Simulation summary

optB86b-vdW predicts that an AbBcA BaCcB-stacked α-In<sub>2</sub>Se<sub>3</sub> bilayer with the fourfold-coordinated sides facing outward (biaxial strain of -1%, stacking sequence read from the bottom up, capital letters denote anions) (remark: not checked against measurements; a layer's own planes slip at some shifts, so it may keep its form only by symmetry; sensitive to the choice of valence shells) has a vertical distance between the nearest atomic planes of adjacent layers of 2.949 angstrom. r²SCAN+rVV10 gives 3R-stacked bilayer WSe<sub>2</sub> (AbA BcB) (compressive normal stress of 4 GPa across the layers, letters run bottom to top, capital letters denote anions) (remark: not checked against measurements) a vertical distance between the nearest atomic planes of adjacent layers of 2.922 angstrom, an electrostatic potential offset between vacuum plateaus (top minus bottom) of -94.7 mV, a rigid-layer shear mode frequency of 22.0 cm^-1, a rigid-layer LBM frequency of 39.9 cm^-1, a VB splitting at K (top two bands) of 113 meV and a ⟨φ⟩_top − ⟨φ⟩_bottom (layer averages of the electrostatic potential at the atoms) of -91.9 mV. DFT (LDA) predicts that bilayer HfSe<sub>2</sub> stacked AbC AcB with one layer rotated in plane by 180° (biaxial strain of +4%, stacking sequence read from the bottom up, capital letters denote anions) (remark: not checked against measurements) has a vertical distance between the nearest atomic planes of adjacent layers of 2.987 angstrom, an electrostatic potential offset between vacuum plateaus (top minus bottom) of 63.3 mV, a rigid-layer shear mode frequency of 11.7 cm^-1, a rigid-layer LBM frequency of 28.0 cm^-1 and a ⟨φ⟩_top − ⟨φ⟩_bottom (layer averages of the electrostatic potential at the atoms) of 50.4 mV. r²SCAN+rVV10 predicts that an antiparallel bilayer of MoSe2 in AbA BaB stacking (sites lettered from the bottom, anions in capitals) has a vertical distance between the nearest atomic planes of adjacent layers of 3.257 angstrom, a rigid-layer shear mode frequency of 17.1 cm^-1 and a rigid-layer LBM frequency of 29.9 cm^-1.